DFT results

1. Sr3AgGa2 in Cmmm: r2SCAN meta-GGA color coordinate L* 80, CIELAB a* (+ red, − green) 4, CIELAB b* 5, chroma in the CIE L*a*b* colour space 7
2. Ba3SrB24 in P4/mmm: r2SCAN meta-GGA color coordinate L* 63, CIELAB a* (+ red, − green) 0.00, CIELAB b* 1, chroma in the CIE L*a*b* colour space 1
3. NbRu2Zn in Fm-3m: r2SCAN meta-GGA color coordinate L* 79, CIELAB a* (+ red, − green) 2, CIELAB b* -4, chroma in the CIE L*a*b* colour space 4
4. Y2RuZn3 in R-3m: r2SCAN meta-GGA color coordinate L* 79, CIELAB a* (+ red, − green) 0.00, CIELAB b* -2, chroma in the CIE L*a*b* colour space 2
5. ZrCoIrAl in F-43m: r2SCAN meta-GGA color coordinate L* 72, CIELAB a* (+ red, − green) -2, CIELAB b* -2, chroma in the CIE L*a*b* colour space 3
6. Zr2PdZn16 in R3m: r2SCAN meta-GGA color coordinate L* 76, CIELAB a* (+ red, − green) 3, CIELAB b* -1, chroma in the CIE L*a*b* colour space 4
7. Hf2Pt9Ag in P4/mmm: r2SCAN meta-GGA color coordinate L* 83, CIELAB a* (+ red, − green) -4, CIELAB b* 1, chroma in the CIE L*a*b* colour space 4
8. La2PBr2 in P-3m1: r2SCAN+rVV10 color coordinate L* 46, CIELAB a* (+ red, − green) 6, CIELAB b* -13, chroma in the CIE L*a*b* colour space 14